Calculated properties

## Ge3 Mo4 Si1 Zr4 in Pm
r2SCAN meta-GGA results
mean distance from Si to its 9 nearest neighbours: 2.699 Å
mean distance from Ge to its 9 nearest neighbours: 2.734 Å

## Ge3 Hf4 Si1 V4 in Amm2
r2SCAN meta-GGA results
mean distance from Si to its 9 nearest neighbours: 2.650 Å

## Co2 Ge1 Mo1 Si2 Ti3 in Pm
r2SCAN meta-GGA results
mean distance from Si to its 9 nearest neighbours: 2.489 Å
mean distance from Ge to its 9 nearest neighbours: 2.585 Å